Simulation summary

pseudo-hollandite Cr5RbSe8, absolute temperature 300 K | r2SCAN | κ_L 2.5 W/(m·K) | κ_lat without phonon-isotope scattering 2.5 W/(m·K) | κ_L at 100 nm grain size 1.9 W/(m·K) | thermal diffusivity of the lattice 1.4 mm²/s | ρc_v 1.76 MJ/(m³ K) | heat-capacity-weighted anharmonic phonon linewidth as a percentage of frequency 1.7